Simulation summary

optB88-vdW//rev-vdW-DF2 predicts that the reaction Al(C2H5)(Cp)* → Al(Cp)* + C2H5* on Al/Rh-terminated RhAl(110) (remark: the same calculation in rev-vdW-DF2 missed its lab check) has an activation barrier from the adsorbed reactant of 0.91 eV.